DFT results

Formula & Method & Remark & 300 K min. thermal conductivity (Cahill-Pohl) [W m-1 K-1] & Cahill-Pohl minimum thermal conductivity at high temperature [W m-1 K-1] & Longitudinal sound velocity vl [km s⁻¹] & Transverse sound velocity [km s⁻¹] \\
\hline
amorphous Hf73Si27 oxynitride with 48% N & r2SCAN+rVV10 & a learned potential made the glass & 0.95 & 1.1 & 5.03 & 2.62 \\